{"compound": "HfGeMoO6", "space_group": "P42nm", "method": "r2SCAN+U", "electron density-of-states effective mass [m_0]": 14, "effective density of states in the conduction band at room temperature [per cm³]": 1.3e+21, "energy separation to the next conduction band of the same spin [eV]": 0.00, "hole effective mass [m_0]": 9.7, "density-of-states mass m_d* for holes [m_0]": 16, "valence-band effective DOS at room temperature [per cm³]": 1.6e+21}
{"compound": "orthorhombic MgO6Pt3", "space_group": "Cmmm", "method": "r²SCAN", "electron density-of-states effective mass [m_0]": 3.9, "effective density of states in the conduction band at room temperature [per cm³]": 2e+20, "energy of the next conduction band above the lowest one [eV]": 0.04, "hole effective mass [m_0]": 0.80, "density-of-states mass m_d* for holes [m_0]": 4.4, "valence-band effective DOS at room temperature [per cm³]": 2.3e+20}
{"compound": "K3NaCr2O8", "space_group": "P-3m1", "method": "r²SCAN", "electron density-of-states effective mass [m_0]": 14, "effective density of states in the conduction band at room temperature [per cm³]": 1.3e+21, "energy of the next conduction band above the lowest one [eV]": 0.00, "hole effective mass [m_0]": 5.5, "density-of-states mass m_d* for holes [m_0]": 16, "valence-band effective DOS at room temperature [per cm³]": 1.6e+21}
{"compound": "RbLiTeI6", "space_group": "P312", "method": "r2SCAN+rVV10", "electron density-of-states effective mass [m_0]": 2.8, "effective density of states in the conduction band at room temperature [per cm³]": 1.2e+20, "energy of the next conduction band above the lowest one [eV]": 0.15, "hole effective mass [m_0]": 8.1, "density-of-states mass m_d* for holes [m_0]": 17, "valence-band effective DOS at room temperature [per cm³]": 1.7e+21}
{"compound": "rhombohedral EuNi2O8V2", "space_group": "R-3", "method": "r2SCAN+U", "electron density-of-states effective mass [m_0]": 11, "effective density of states in the conduction band at room temperature [per cm³]": 8.8e+20, "energy separation to the next conduction band of the same spin [eV]": 0.22, "spin splitting between the conduction band edges [eV]": 0.07, "density-of-states mass m_d* for holes [m_0]": 36, "valence-band effective DOS at room temperature [per cm³]": 5.4e+21}
{"compound": "monoclinic CoO6TeZn2", "space_group": "C2/c", "method": "r2SCAN+U", "electron density-of-states effective mass [m_0]": 0.31, "effective density of states in the conduction band at room temperature [per cm³]": 4.3e+18, "energy separation to the next conduction band of the same spin [eV]": 1.51, "hole effective mass [m_0]": 30, "density-of-states mass m_d* for holes [m_0]": 20, "valence-band effective DOS at room temperature [per cm³]": 2.2e+21}
{"compound": "Cs2TeI4Br2", "space_group": "I4/mmm", "method": "r2SCAN+rVV10", "electron density-of-states effective mass [m_0]": 0.84, "effective density of states in the conduction band at room temperature [per cm³]": 1.9e+19, "energy of the next conduction band above the lowest one [eV]": 1.20, "hole effective mass [m_0]": 1.1, "density-of-states mass m_d* for holes [m_0]": 3.1, "valence-band effective DOS at room temperature [per cm³]": 1.4e+20}
{"compound": "CaLa2PdO6", "space_group": "P21/c", "method": "r²SCAN", "electron density-of-states effective mass [m_0]": 5.0, "effective density of states in the conduction band at room temperature [per cm³]": 2.8e+20, "energy of the next conduction band above the lowest one [eV]": 0.00, "hole effective mass [m_0]": 3.5, "density-of-states mass m_d* for holes [m_0]": 8.8, "valence-band effective DOS at room temperature [per cm³]": 6.5e+20}
{"compound": "monoclinic C4H8GeO8", "space_group": "P2_1/c", "method": "r2SCAN+rVV10", "electron density-of-states effective mass [m_0]": 8.8, "effective density of states in the conduction band at room temperature [per cm³]": 6.5e+20, "energy of the next conduction band above the lowest one [eV]": 0.00, "hole effective mass [m_0]": 8.2, "density-of-states mass m_d* for holes [m_0]": 12, "valence-band effective DOS at room temperature [per cm³]": 1e+21}
{"compound": "rhombohedral Na3S8Tm3Zr", "space_group": "R-3m", "method": "r²SCAN", "electron density-of-states effective mass [m_0]": 0.90, "effective density of states in the conduction band at room temperature [per cm³]": 2.2e+19, "energy of the next conduction band above the lowest one [eV]": 0.06, "hole effective mass [m_0]": 0.86, "density-of-states mass m_d* for holes [m_0]": 2.1, "valence-band effective DOS at room temperature [per cm³]": 7.5e+19}
{"compound": "rhombohedral Mn2O6SnTi", "space_group": "R3", "method": "r2SCAN+U", "electron density-of-states effective mass [m_0]": 2.4, "effective density of states in the conduction band at room temperature [per cm³]": 9.4e+19, "energy separation to the next conduction band of the same spin [eV]": 0.37, "spin splitting between the conduction band edges [eV]": 0.03, "hole effective mass [m_0]": 4.0, "density-of-states mass m_d* for holes [m_0]": 3.7}
{"compound": "GaV4S8", "space_group": "F-43m", "method": "HSE06", "electron density-of-states effective mass [m_0]": 0.69, "effective density of states in the conduction band at room temperature [per cm³]": 1.4e+19, "hole effective mass [m_0]": 1.3, "density-of-states mass m_d* for holes [m_0]": 2.7, "valence-band effective DOS at room temperature [per cm³]": 1.1e+20}
{"compound": "monoclinic O7STeTh", "space_group": "P2_1/c", "method": "r²SCAN", "electron density-of-states effective mass [m_0]": 5.3, "effective density of states in the conduction band at room temperature [per cm³]": 3e+20, "energy of the next conduction band above the lowest one [eV]": 0.00, "hole effective mass [m_0]": 4.8, "density-of-states mass m_d* for holes [m_0]": 5.5, "valence-band effective DOS at room temperature [per cm³]": 3.3e+20}
{"compound": "monoclinic BLiP2Rb2", "space_group": "C2/m", "method": "r2SCAN+rVV10", "electron density-of-states effective mass [m_0]": 1.5, "effective density of states in the conduction band at room temperature [per cm³]": 4.4e+19, "energy of the next conduction band above the lowest one [eV]": 0.54, "hole effective mass [m_0]": 1.1, "density-of-states mass m_d* for holes [m_0]": 1.3, "valence-band effective DOS at room temperature [per cm³]": 3.9e+19}
{"compound": "monoclinic Cd2Cl8MnPb", "space_group": "P2/m", "method": "r2SCAN+U+rVV10", "electron density-of-states effective mass [m_0]": 0.78, "effective density of states in the conduction band at room temperature [per cm³]": 1.7e+19, "energy separation to the next conduction band of the same spin [eV]": 0.52, "hole effective mass [m_0]": 1.3, "density-of-states mass m_d* for holes [m_0]": 2.3, "valence-band effective DOS at room temperature [per cm³]": 8.9e+19}
{"compound": "monoclinic PaS6Sn2Tl3", "space_group": "C2/m", "method": "r2SCAN+rVV10", "electron density-of-states effective mass [m_0]": 8.0, "effective density of states in the conduction band at room temperature [per cm³]": 5.6e+20, "energy of the next conduction band above the lowest one [eV]": 0.07, "hole effective mass [m_0]": 0.76, "density-of-states mass m_d* for holes [m_0]": 2.5, "valence-band effective DOS at room temperature [per cm³]": 9.8e+19}